Simulation summary

BaTiS3 (Cmc21); r2SCAN meta-GGA; average Bader volume of Ba: 26.7 Å³; average Bader volume of Ti: 8.7 Å³; average Bader volume of S: 27.2 Å³
Cl6RbSb (C2/c); r²SCAN+rVV10; average Bader volume of Rb: 28.1 Å³; average Bader volume of Sb: 12.2 Å³; average Bader volume of Cl: 29.8 Å³
AuBr6K2Sb (P1); r²SCAN+rVV10; average Bader volume of K: 23.1 Å³; average Bader volume of Au: 30.9 Å³; average Bader volume of Sb: 20.9 Å³; average Bader volume of Br: 39.6 Å³
europium bismuth antimonide EuBiSb (Cmcm); r²SCAN+rVV10; average Bader volume of Eu: 21.1 Å³; average Bader volume of Bi: 33.8 Å³; average Bader volume of Sb: 34.8 Å³
barium gallium arsenide Ba3GaAs3 (Pnma); r²SCAN+rVV10; average Bader volume of Ba: 29.8 Å³; average Bader volume of Ga: 15.6 Å³; average Bader volume of As: 40.7 Å³
intermetallic LaPdZn2 (Cmcm); r2SCAN meta-GGA; average Bader volume of La: 22.2 Å³; average Bader volume of Pd: 21.6 Å³; average Bader volume of Zn: 17.9 Å³
silver copper palladium chloride Ag2CuPdCl6 (P1); r²SCAN+U+rVV10; average Bader volume of Ag: 19.5 Å³; average Bader volume of Cu: 11.8 Å³; average Bader volume of Pd: 18.1 Å³; average Bader volume of Cl: 25.7 Å³
YTiAs (I4/mmm); r2SCAN meta-GGA; average Bader volume of Y: 17.1 Å³; average Bader volume of Ti: 14.8 Å³; average Bader volume of As: 29.3 Å³